Computed values

According to PET-OMat-S (machine-learned potential), VInF3 (Pm-3m) (-3% biaxial strain in the (111) plane) has a mean atomic volume of 15.2 Å³/atom. At the PET-MAD-S 1.6 (machine-learned potential) level, GaNaPH (P3m1) shows a mean atomic volume of 17.3 Å³/atom. According to TM, Ta2Ru3In (P4/mmm) has a mean atomic volume of 15.9 Å³/atom. According to SevenNet-0 (machine-learned potential), Ba₂SH₂ (P3̄m1) has a mean atomic volume of 26.4 Å³/atom. At the MACE-MPA-0 (machine-learned potential) level, YAuNi (Imma) shows a mean atomic volume of 18.4 Å³/atom. According to HSE06, ordered SnS₀.₂Se₀.₆Te₀.₂ (R3m) (-0.75% strain applied along the [0001] axis) has a mean atomic volume of 28.0 Å³/atom. At the HSE06 level, Ra2Ba3SrSe6 (Cm) shows a mean atomic volume of 36.6 Å³/atom. At the PBEsol level, Ga4AlN5 (R3m) shows a mean atomic volume of 11.2 Å³/atom.